Calculated properties

optB88-vdW run on W2SSe3 (P-6m2), Te substituting for Se (site 3 of 3), 1 in 18 (remark: doubtful: it includes the strain energy of another functional's geometry) finished: ΔE_sub = 1.0 eV
LDA run on NbMoS4 (Pmma), Sb substituting for Nb, 1 in 4 (remark: doubtful: it includes the strain energy of another functional's geometry) finished: ΔE_sub = 5.5 eV
PBE+D3 run on B6P (R-3m), C substituting for B (next to 5 B and 1 P), 1 in 24 (remark: doubtful: it includes the strain energy of another functional's geometry) finished: ΔE_sub = 2.9 eV
PBEsol+D3(BJ) run on SrAuSi₃ (I4mm, No. 107), point defect In_{Au}, 1 in every 5 substituted (remark: doubtful: it includes the strain energy of another functional's geometry) finished: ΔE_sub = 1.7 eV
SevenNet-l3i5 (machine-learned potential) run on fcc Ni, point defect Fe_{Ni}, 1 in every 27 substituted finished: ΔE_sub = -0.4 eV
MACE-MPA-0 (machine-learned potential) run on SrGa₂H₂ (P3̄m1, No. 164), point defect Zr_{Sr}, 1 in every 8 substituted finished: ΔE_sub = 2.4 eV
vdW-DF-C09 run on TiMoN₂ (P3̄m1, No. 164), point defect C_{N}, 1 in every 18 substituted (remark: doubtful: it includes the strain energy of another functional's geometry) finished: ΔE_sub = 2.6 eV
MACE-MPA-0 (machine-learned potential) run on β-Ge₃N₄ (P6₃/m, No. 176), point defect O_{N} (site 1 of 2), 1 in every 16 substituted finished: ΔE_sub = -1.8 eV